First-principles data

When rhombohedral CaPbSe2 (R-3m, #166) is calculated with r²SCAN+rVV10, the calculated band gap is 1.78 eV.
We ran r²SCAN+DMFT at 600 K on rhombohedral RbCrF6 (R-3, #148) (double counting: following, kelvin: 600) and found that its magnetic-ion character at the poorer band edge in DMFT, set to 0 if gapless or if a wide band determines the gap is 73 %.
We ran r2SCAN on orthorhombic Co3Pt5 (Cmmm, #65) and found that its largest local moment is 2.24 Bohr magnetons, its Js is 0.85 T, its absolute spin polarisation at the Fermi level is 42 % and its energy of the lowest non-ferromagnetic order relative to the ferromagnetic state is 11 meV per magnetic atom.
We ran r2SCAN on orthorhombic Tm2Ir2Cu(1 1 2) surface (Immm, #71) and found that its electron work function is 3.76 eV.
We ran the study of doping limits (r²SCAN+rVV10, against HSE06's band edges) on monoclinic ZnIn2GeN4 (Pc, #7) and found that its p-type dopability limit above the valence band edge is 1.20 eV and its n-type doping limit below the conduction band minimum is -1.19 eV.
We ran r2SCAN on monoclinic Sc2PtAs (P21/m, #11) and found that its calculated band gap is 0.00 eV.
We ran G₀W₀@r²SCAN on monoclinic GeSi2O6 (C2/c, #15) and found that its calculated Eg,dir − Eg (G0W0, no excitonic effects) is 0.23 eV.
When the (102) surface of Zr3TiCu2 (P4mm) is calculated with r2SCAN, the γ_surf is 1.91 J/m².
When orthorhombic Tl2CdTe2 (Ibam, #72) is calculated with an optimally tuned hybrid (PBE-based), the optimally tuned short-range exact-exchange fraction is 27.8 % and the spatial spread of the Wannier orbital on which the hybrid functional is tuned is 5.92 Å².
We ran r²SCAN, against HSE06's band edges on Ag on In's site in brownmillerite Sr2In2O5 (Ima2) and found that its donor ionization energy is 1.89 eV, its defect acceptor level above the valence band edge is 1.57 eV, its deepest defect level measured from the nearest band edge is 0.73 eV, its defect-related photoluminescence (PL) peak energy is 0.87 eV and its classical capture barrier is 0.27 eV.
We ran r2SCAN on tetragonal Li2(BF4)F (I41/amd, #141) and found that its ρ is 2.51 g/cc, its E_hull (compound itself excluded from the hull) is 24 meV/atom and its E_coh is 4.83 eV per atom.
When hexagonal Gd6NiTe2 (P-62m, #189) is calculated with r2SCAN, the bulk modulus B0 is 57 GPa.